With r2SCAN+rVV10, for the best-conducting or the mean polarisation, we obtain for Pt3Pb2Te2 in P-3m1 an energy ħω_pl of the lowest plasma resonance (highest-conductivity or mean polarisation) of 15.60 eV.
Calculations on AuCu3-type ThSn3 with r2SCAN+rVV10, for the best-conducting or the mean polarisation yield an energy ħω_pl of the lowest plasma resonance (highest-conductivity or mean polarisation) of 14.79 eV.
With r2SCAN, for the best-conducting or the mean polarisation, we obtain for TaMo4 in I4/mmm (remark: above a zero of ε1 at 2.15 eV that is too damped to count) an energy ħω_pl of the lowest plasma resonance (highest-conductivity or mean polarisation) of 10.96 eV.
With r2SCAN+rVV10, for the best-conducting or the mean polarisation, we obtain for ordered CuTe0.5Se0.5 in P4mm an energy ħω_pl of the lowest plasma resonance (highest-conductivity or mean polarisation) of 2.40 eV.